compound	symmetry	system	functional	work function [eV]
Nb2RhGa	Pmmm	(110) surface, 4.6 Å film	DFT-PBEsol	4.70